CdPb4Te5 [I4/mmm, No. 139], -1% biaxial strain in the (001) plane by GFN1-xTB (tight binding) => atomic volume 29 A^3/atom
CdCoMn2 [F-43m, No. 216] by r²SCAN (remark: not the ground state; doubtful) => atomic volume 15 A^3/atom
HgS2Se2Zn3 [Pmm2, No. 25] by HSE => atomic volume 23 A^3/atom
HfO8Ti2Zr [P-42m, No. 111] by GGA-PBEsol => atomic volume 10 A^3/atom